First-principles data

Task: estimate the r2SCAN+rVV10 result for BiMgNa [P4/nmm, tetragonal].
Answer: shear modulus 16 GPa and tensile modulus 40 GPa

Q: What does r2SCAN give for In3SnO6 [R3]?
A: The K0 is 161 GPa.

Task: estimate the r2SCAN result for Ni2Cu7Te12 [P-31m, trigonal].
Answer: 300 K resistivity of 8-nm-wide square nanowires calculated with the r²SCAN functional 86.6 μΩ·cm

Task: estimate the r2SCAN result for VBeZnBO6 [C2, monoclinic].
Answer: formation energy from the elements -2.3 eV atom⁻¹

Q: What does r2SCAN give for Ga2FeN3 [Pmn2_1, orthorhombic]?
A: The shear modulus is 92 GPa and the tensile modulus is 237 GPa.

Task: estimate the r2SCAN result for Ti2GaNi4Li5O12 [C2, monoclinic].
Answer: K0 160 GPa

Task: estimate the r2SCAN+DMFT at 600 K with J = 0.5 eV and a fixed double counting result for FeMnGe2 [P2_1, monoclinic] (j: 0.5, double counting: fixed, bands: r2scan, kelvin: 600).
Answer: sensitivity of the electrical resistivity to a factor-of-ten decrease in the assumed scattering rate 40 % and electronic thermal conductivity κe in the paramagnetic state at 600 K from DMFT 5.6 W/mK

Q: What does r2SCAN, with independent particles give for TiBi3O7 [C222_1, orthorhombic]?
A: The imaginary part of the film's refractive index at 365 nm is 0.57 and the film refractive index at 365 nm is 2.85.